HSE06 predicts that Fe on Ga's site next to a vacancy of Ga in wurtzite GaN (P63mc) (charge -2, spin 3, about C1 symmetry, nucleus: N with 1 Fe at 1.84 Å and 2 Ga at 1.86 to 1.87 Å, 1.84 Å from the atom with the most spin) (remark: the sign means little, as η is near 1) has a ¹⁴N nuclear quadrupole coupling constant of 1.18 MHz and an electric field gradient asymmetry parameter of 0.97.
r²SCAN on HSE06 geometries predicts that an iron substitutional on silicon in beta-Si3N4 (charge -1, spin 5/2, about Cs symmetry, nucleus: N with 2 Si at 1.69 Å and 1 Fe at 1.90 Å, 1.9 Å from the atom with the most spin) has a ¹⁴N nuclear quadrupole coupling constant of -1.30 MHz and a spin density integrated over the atom's Voronoi cell of 0.194 electrons.
r²SCAN on HSE06 geometries predicts that the gold–nitrogen complex (Au_Si–N_Si) in Si (charge +1, spin 1/2, about C1 symmetry, nucleus: N with 3 Si at 1.85 to 1.86 Å, part of the defect, 4.39 Å from the atom with the most spin) has a ¹⁴N nuclear quadrupole coupling constant of -2.94 MHz and a spin density integrated over the atom's Voronoi cell of 0.008 electrons.
r²SCAN on HSE06 geometries predicts that a silicon substitutional on nitrogen in AlN (aluminum nitride) (charge 0, spin 1/2, about C1 symmetry, nucleus: N with 4 Al at 1.87 to 1.89 Å, 3.13 Å from the atom with the most spin) has a ¹⁴N nuclear quadrupole coupling constant of -0.54 MHz and a spin density integrated over the atom's Voronoi cell of 0.029 electrons.
r²SCAN on HSE06 geometries predicts that the vacancy–hydrogen complex (V_B–H_i) in h-BN (P63/mmc, No. 194) (at the measured lattice, charge -1, spin 1/2, about C2v symmetry, nucleus: N with 3 B at 1.43 to 1.47 Å, 2.45 Å from the atom with the most spin, mean of 2 alike) has a ¹⁴N nuclear quadrupole coupling constant of 0.03 MHz and a spin density integrated over the atom's Voronoi cell of 0.022 electrons.
DD-PBE0 on HSE06 geometries gives the nitrogen–vacancy complex (N_O–V_O) in monoclinic HfO2 (P21/c, No. 14) (charge 0, spin 1/2, on the O site with 4 Hf at a mean 2.20 Å and the O site with 3 Hf at a mean 2.08 Å, about C1 symmetry, nucleus: N with 4 Hf at 2.08 to 2.20 Å, part of the defect, 4.38 Å from the atom with the most spin) (remark: the sign means little, as η is near 1) a ¹⁴N nuclear quadrupole coupling constant of 0.70 MHz.
r²SCAN on HSE06 geometries gives interstitial N in wurtzite ZnO (P63mc) (charge +1, spin 1, about Cs symmetry, nucleus: N with 1 O at 1.25 Å and 2 Zn at 2.07 Å, part of the defect and with the most spin) a ¹⁴N nuclear quadrupole coupling constant of 2.13 MHz and a spin density integrated over the atom's Voronoi cell of 1.121 electrons.
r²SCAN on HSE06 geometries predicts that the oxygen–vacancy complex (O_N–V_Si) in sinoite (Si2N2O) (charge 0, spin 1/2, about C1 symmetry, nucleus: N with 1 N at 1.39 Å and 2 Si at 1.85 to 1.93 Å, with the most spin) has a ¹⁴N nuclear quadrupole coupling constant of 3.91 MHz and a spin density integrated over the atom's Voronoi cell of 0.535 electrons.
PBEsol on HSE06 geometries predicts that N on O's site next to interstitial F in α-quartz SiO2 (P3221) (charge +1, spin 1/2, about C1 symmetry, nucleus: N with 1 F at 1.33 Å and 2 Si at 1.84 to 1.85 Å, part of the defect and with the most spin) (remark: the sign means little, as η is near 1) has a ¹⁴N nuclear quadrupole coupling constant of 6.23 MHz.
r²SCAN on HSE06 geometries gives Al on Ga's site next to N on O's site in InGaZnO4 (P2/m) (Ga and Zn ordered in rows, charge +2, spin 1/2, on the O site with 2 Ga and 2 Zn at a mean 1.99 Å, about Cs symmetry, nucleus: N with 1 O at 1.37 Å, 1 Al at 1.85 Å and 2 Zn at 2.11 to 2.12 Å, part of the defect and with the most spin) a ¹⁴N nuclear quadrupole coupling constant of -6.40 MHz and a spin density integrated over the atom's Voronoi cell of 0.503 electrons.
r²SCAN on HSE06 geometries gives the nitrogen–hydrogen complex (N_O–H_i) in alpha-Al2O3 (charge -1, spin 1/2, about C1 symmetry, nucleus: N with 4 Al at 1.82 to 1.89 Å, part of the defect, 3.55 Å from the atom with the most spin) (remark: this charge is never the stable one) a ¹⁴N nuclear quadrupole coupling constant of -0.56 MHz and a spin density integrated over the atom's Voronoi cell of -0.001 electrons.
r²SCAN on HSE06 geometries gives a nitrogen substitutional on oxygen in bixbyite Y2O3 (charge +3, spin 1, about C1 symmetry, nucleus: N with 1 O at 1.26 Å and 3 Y at 2.45 to 2.72 Å, part of the defect and with the most spin) (remark: this charge is never the stable one) a ¹⁴N nuclear quadrupole coupling constant of 2.28 MHz and a spin density integrated over the atom's Voronoi cell of 1.269 electrons.